Computed values

VPt/H-terminated diamond(110) stack
functional: r²SCAN
γ_int: 0.54 J m-2

Ti2Cu3 on 3C-SiC(001)
functional: r²SCAN
γ_int: 0.42 J m-2

Cr3Si/Ge(110) stack
functional: r²SCAN
γ_int: 1.71 J m-2

Sc5Si3 on Si(111), with segregated Ge
functional: r²SCAN
γ_int: 0.57 J m-2

HfNi2Si2/SiGe(110) stack
functional: r²SCAN
γ_int: 1.33 J m-2

YRh/ZnO(0001) stack
functional: r²SCAN
γ_int: -2.49 J m-2

ScAg/GaN(10-10) stack
functional: r²SCAN
γ_int: -1.47 J m-2

K/diamond(100) stack
functional: r²SCAN
γ_int: 4.52 J m-2

Lu3Si5/Si(100) stack, with segregated As
functional: r²SCAN
γ_int: 0.74 J m-2

Ti2Pd/GaAs(100) stack
functional: r²SCAN
γ_int: 0.22 J m-2

Hf2Ga3/CdSe(000-1) stack
functional: r²SCAN
γ_int: 0.38 J m-2

Nb3Sn/c-BN(001) stack
functional: r²SCAN
γ_int: 3.38 J m-2